Computed values

Formula & Space group & Theory & Result \\
\hline
orthorhombic Rb$_2$BeO$_2$ & Ibam & HSE & computed direct gap E$_g$^dir 3.87 eV \\
hexagonal Sc$_2$NiAs$_2$ & P6$_3$mc & r²SCAN & ΔH$_f$ -1.28 eV per atom \\
tetragonal LiMg$_2$AlO$_4$ & I4/mmm & r²SCAN & ΔH$_f$ -2.93 eV per atom \\
monoclinic TlCu$_3$Se$_2$ & C2/m & HSE & computed direct gap E$_g$^dir 0.92 eV \\